Q: What does DFT (r2SCAN) give for Hf2SnGeO8 (space group #71)?
A: The orientationally averaged effective hole mass (harmonic average) is 1.701 m₀.

Q: What does PBE+D3(BJ) give for an ultrathin sheet of BiSbSTe2 (space group #160) (2-layer-thick film)?
A: The orientationally averaged effective hole mass (harmonic average) is 0.801 m₀.

Task: estimate the DFT (r2SCAN) result for NaLaHfZrO6 (space group #8) (remark: doubtful).
Answer: orientationally averaged effective hole mass (harmonic average) 1.940 m₀

Task: estimate the DFT (r2SCAN) result for rock-salt CsF (space group #225).
Answer: orientationally averaged effective hole mass (harmonic average) 1.974 m₀

Q: What does DFT (r2SCAN) give for AlNbO4 (space group #36) (remark: doubtful)?
A: The orientationally averaged effective hole mass (harmonic average) is 1.387 m₀.

Task: estimate the DFT-PBE result for SnPtS4 (space group #10).
Answer: orientationally averaged effective hole mass (harmonic average) 0.497 m₀

Q: What does DFT (LDA) give for an ultrathin sheet of MoSeTe (space group #160) (2-layer-thick film)?
A: The orientationally averaged effective hole mass (harmonic average) is 1.557 m₀.

Q: What does DFT (r2SCAN) give for ScSnGeSbSe2S3 (space group #156)?
A: The orientationally averaged effective hole mass (harmonic average) is 1.056 m₀.

Q: What does LDA (VWN) give for an ultrathin sheet of InTe (space group #187) (1 monolayer)?
A: The orientationally averaged effective hole mass (harmonic average) is 3.565 m₀.

Task: estimate the MS2 result for quartz-type GeO2 (remark: doubtful).
Answer: orientationally averaged effective hole mass (harmonic average) 4.817 m₀

Task: estimate the PW91 result for Sc3In2GaN6 (space group R3) (remark: doubtful).
Answer: orientationally averaged effective hole mass (harmonic average) 0.538 m₀

Task: estimate the DFT-PBE result for SiCO4 (space group #20).
Answer: orientationally averaged effective hole mass (harmonic average) 2.007 m₀, Hill-averaged shear modulus G_H 64.46 GPa, modulus of elasticity (Hill average) 138.6 GPa, Poisson's ratio ν_H in the Hill approximation 0.075 and polycrystalline longitudinal sound velocity 7.172 km/s

Task: estimate the DFT-PBE result for InGa2AlO6 (space group #146) (remark: doubtful).
Answer: orientationally averaged effective hole mass (harmonic average) 1.671 m₀

Task: estimate the DFT (LDA) result for Ga3Al2AsSb4 (space group #44) (remark: doubtful: the gap is so narrow that the bands may be inverted).
Answer: orientationally averaged effective hole mass (harmonic average) 0.058 m₀

Task: estimate the RPBE result for Sr2SnTiO6 (space group #225) (remark: doubtful).
Answer: orientationally averaged effective hole mass (harmonic average) 1.184 m₀

Q: What does DFT-PBE give for NaLiSi4N6 (space group Cm)?
A: The orientationally averaged effective hole mass (harmonic average) is 2.271 m₀.

Task: estimate the DFT-PBEsol result for MgCdInGa3O8 (space group #160) (remark: doubtful).
Answer: orientationally averaged effective hole mass (harmonic average) 3.572 m₀

Q: What does WC give for BaS2 (space group #15) (remark: doubtful)?
A: The orientationally averaged effective hole mass (harmonic average) is 1.379 m₀.

Q: What does DFT-PBEsol give for La2ScAlO6 (space group #148) (remark: doubtful)?
A: The orientationally averaged effective hole mass (harmonic average) is 0.996 m₀.

Q: What does DFT-PBE give for an ultrathin sheet of Mo2SSe2Te (space group #11) (1 monolayer)?
A: The orientationally averaged effective hole mass (harmonic average) is 0.654 m₀.

Task: estimate the DFT-PBE result for SnSi3O8 (space group #12).
Answer: orientationally averaged effective hole mass (harmonic average) 1.374 m₀

Q: What does PBEsol+D3 give for In8SeS7 (space group Cm)?
A: The orientationally averaged effective hole mass (harmonic average) is 0.264 m₀ and the mixing enthalpy with respect to Pnnm InS and Pnnm InSe is 3.410 meV/atom.

Q: What does DFT-PBEsol give for ScAlIn2O6 (space group R3) (remark: doubtful)?
A: The orientationally averaged effective hole mass (harmonic average) is 2.414 m₀.

Task: estimate the DFT-PBEsol result for an ultrathin sheet of Pb2SO.
Answer: orientationally averaged effective hole mass (harmonic average) 0.445 m₀